{"compound": "corundum (aluminum(III) oxide)", "system": "aluminum vacancy defect (VAl), charge -1, spin 1, about C1 symmetry, nucleus: Al with 6 O at 1.82 to 1.97 Å, 1.93 Å from the atom with the most spin", "method": "PBEsol on HSE06 geometries", "remark": "the isotropic part lacks core polarization", "isotropic component of the aluminum-27 hyperfine interaction [MHz]": -8.56, "²⁷Al dipolar hyperfine coupling b (A∥ = a_iso + 2b) [MHz]": 0.45}